Simulation summary

Formula & Symmetry & Case & Theory & Remark & Result \\
\hline
ordered Ge1.5Si1.5C(11-20) surface & P3m1 & 6.7 Å slab & PBEsol & - & mean density of states in a window of roughly ±0.2 eV centred on E_F 0.248 states/eV per atom \\
Fe2B (iron hemiboride) & I4/mcm & (101) surface, 4.8 Å slab & PBEsol & - & mean density of states in a window of roughly ±0.2 eV centred on E_F 0.820 states/eV per atom; spin polarisation of the electronic states near the Fermi level -45.93 %; maximum spin magnetic moment on a single atom 2.265 μ_B \\
yttrium hypocarbide electride & R-3m & - & r2SCAN & - & mean density of states in a window of roughly ±0.2 eV centred on E_F 0.774 states/eV per atom; average v_F 2.363 10⁵ m/s \\
PtNiGeSi & Pmn21 & (100) surface, 8.7 Å film & PBE & - & mean density of states in a window of roughly ±0.2 eV centred on E_F 0.456 states/eV per atom \\
Ru2B3 & P6_3/mmc & - & PBEsol & - & mean density of states in a window of roughly ±0.2 eV centred on E_F 0.204 states/eV per atom \\
RuCoSi2(100) surface & P2_1 & 4.6 Å slab & PBEsol & - & mean density of states in a window of roughly ±0.2 eV centred on E_F 0.936 states/eV per atom; maximum spin magnetic moment on a single atom 0.000 μ_B \\
Ni2ZnGa & P4/mmm & (110) surface, 10.1 Å film & r2SCAN & - & mean density of states in a window of roughly ±0.2 eV centred on E_F 0.549 states/eV per atom \\
YIn3 & - & (111) film, about 11 Å thick, with Tl for the outermost In & PBEsol & doubtful & mean density of states in a window of roughly ±0.2 eV centred on E_F 0.600 states/eV per atom \\
In (indium metal) & I4/mmm & - & PBE+rVV10L & - & mean density of states in a window of roughly ±0.2 eV centred on E_F 0.463 states/eV per atom; average v_F 14.39 10⁵ m/s \\
MoRu & P-6m2 & (11-20) surface, 6.9 Å film & PBEsol & - & mean density of states in a window of roughly ±0.2 eV centred on E_F 1.154 states/eV per atom \\
NiAs-type chromium monoantimonide(11-20) surface & P6_3/mmc & 3.9 Å slab & PBE & - & mean density of states in a window of roughly ±0.2 eV centred on E_F 0.394 states/eV per atom; spin polarisation of the electronic states near the Fermi level 92.10 %; maximum spin magnetic moment on a single atom 3.667 μ_B \\
TaSn2S3Se3 & Cm & nanosheet, 1-layer-thick film & LDA & - & mean density of states in a window of roughly ±0.2 eV centred on E_F 0.198 states/eV per atom \\
HfTaN2(11-20) surface & P-6m2 & 4.6 Å slab & PBE & - & mean density of states in a window of roughly ±0.2 eV centred on E_F 0.705 states/eV per atom \\
Zr2CN & R-3m & - & r2SCAN & - & mean density of states in a window of roughly ±0.2 eV centred on E_F 0.242 states/eV per atom; average v_F 8.474 10⁵ m/s \\
costibite CoSbS & Pmn21 & (100) surface, 8.9 Å film & PBEsol & - & mean density of states in a window of roughly ±0.2 eV centred on E_F 0.689 states/eV per atom \\
Ru & - & (111) film, about 11 Å thick, with Cu for the outermost Ru & PBEsol & - & mean density of states in a window of roughly ±0.2 eV centred on E_F 0.921 states/eV per atom \\
TaWMoP3 & Amm2 & - & PBEsol & - & mean density of states in a window of roughly ±0.2 eV centred on E_F 0.416 states/eV per atom; isotropic shear modulus μ (Hill approximation) 141.2 GPa; VRH-averaged elastic modulus E 353.1 GPa \\
WMoN2 & Imm2 & - & PBE & - & mean density of states in a window of roughly ±0.2 eV centred on E_F 0.532 states/eV per atom; average v_F 5.775 10⁵ m/s \\
Ti2Cu & I4/mmm & (100) surface, 4.3 Å film & PBEsol & - & mean density of states in a window of roughly ±0.2 eV centred on E_F 1.571 states/eV per atom \\
θ-Al2Cu & I4/mcm & (101) surface, 7.5 Å film & WC & - & mean density of states in a window of roughly ±0.2 eV centred on E_F 0.363 states/eV per atom \\
Ru2Cu3Al5 & C2/m & (110) surface, 11.9 Å film & r2SCAN & - & mean density of states in a window of roughly ±0.2 eV centred on E_F 0.364 states/eV per atom \\
ZrV2CN2(11-20) surface & P3m1 & 9.1 Å slab & PW91 & - & mean density of states in a window of roughly ±0.2 eV centred on E_F 0.527 states/eV per atom \\
NbZrS2Te2 & P2/m & nanosheet, 1-layer-thick film & LDA & doubtful: the k-mesh, or the interpolation on it, may be too coarse & mean density of states in a window of roughly ±0.2 eV centred on E_F 0.638 states/eV per atom \\
PdIn & Pm-3m & - & optB86b-vdW & - & mean density of states in a window of roughly ±0.2 eV centred on E_F 0.358 states/eV per atom; average v_F 10.20 10⁵ m/s \\
TaN (tantalum mononitride) & - & (10-10)-oriented slab, slab thickness of about 8 Å & revPBE & - & mean density of states in a window of roughly ±0.2 eV centred on E_F 0.366 states/eV per atom \\
NbWSi4(100) surface & C2/m & 4.0 Å slab & LDA & - & mean density of states in a window of roughly ±0.2 eV centred on E_F 0.886 states/eV per atom \\
IrCu & R-3m & (11-20) surface, 6.7 Å film & vdW-DF-cx & - & mean density of states in a window of roughly ±0.2 eV centred on E_F 1.372 states/eV per atom \\
ordered PtGe0.5Si0.5(010) surface & Pmn2_1 & 11.6 Å slab & AM05 & - & mean density of states in a window of roughly ±0.2 eV centred on E_F 0.291 states/eV per atom \\
Mn2IrGe & F-43m & - & r2SCAN & - & mean density of states in a window of roughly ±0.2 eV centred on E_F 1.061 states/eV per atom; average v_F 2.677 10⁵ m/s; spin polarisation of the electronic states near the Fermi level -56.16 %; maximum spin magnetic moment on a single atom 3.317 μ_B \\
Rh (metallic rhodium) & Fm-3m & (001) surface, 7.7 Å slab & PW91 & - & mean density of states in a window of roughly ±0.2 eV centred on E_F 2.069 states/eV per atom \\
CoCu(11-20) surface & P-6m2 & 5.0 Å slab & optB86b-vdW & - & mean density of states in a window of roughly ±0.2 eV centred on E_F 1.218 states/eV per atom; spin polarisation of the electronic states near the Fermi level -64.21 %; maximum spin magnetic moment on a single atom 1.841 μ_B \\
LiGaGe & P6_3mc & - & SCAN & doubtful & mean density of states in a window of roughly ±0.2 eV centred on E_F 0.065 states/eV per atom \\